DFT (PBEsol) predicts that a neutral nickel monovacancy in tetragonal SrNi2Si2 in #139 (25-atom supercell) has a near-Fermi-level density of states (DOS, window half-width ≈ 0.4 eV) of 0.594 states/eV per atom.
r2SCAN meta-GGA gives a germanium atom occupying a tin lattice site in tetragonal SrMg2SnSi in #107 (on 1 of 5 sublattice sites) a near-Fermi-level density of states (DOS, window half-width ≈ 0.4 eV) of 0.292 states/eV per atom.
HSE06 hybrid DFT predicts that a zinc atom occupying an iron lattice site in monoclinic FeIr4 in #12 (on 1 of 6 sublattice sites) has a near-Fermi-level density of states (DOS, window half-width ≈ 0.4 eV) of 0.528 states/eV per atom, a spin polarisation near the Fermi level of 0.58 %, a net μ_spin per cell of 3.838 μB and a maximum local spin moment of 3.630 μB.
r2SCAN meta-GGA predicts that monoclinic Ni6Co5Pt in #6 has a near-Fermi-level density of states (DOS, window half-width ≈ 0.4 eV) of 0.991 states/eV per atom, a spin polarisation near the Fermi level of -71.04 %, a maximum local spin moment of 2.020 μB and an excess enthalpy over a mechanical mixture of P2/m NiPt and P2/m NiCo of 16.86 meV/atom.
HISS predicts that hexagonal La6PdIn2 in #189 has a near-Fermi-level density of states (DOS, window half-width ≈ 0.4 eV) of 1.109 states/eV per atom.
r2SCAN+rVV10 predicts that a tungsten atom occupying a niobium lattice site in cubic Nb3Rh in #223 (on 1 of 24 sublattice sites) has a near-Fermi-level density of states (DOS, window half-width ≈ 0.4 eV) of 0.846 states/eV per atom.
SOGGA predicts that monoclinic PtCu3 in #12 has a near-Fermi-level density of states (DOS, window half-width ≈ 0.4 eV) of 0.340 states/eV per atom.
HSE12s gives a phosphorus atom occupying a tellurium lattice site (site 1 of 2) in trigonal Zr3SSe3Te2 in #156 (on 1 of 8 sublattice sites) a near-Fermi-level density of states (DOS, window half-width ≈ 0.4 eV) of 0.126 states/eV per atom.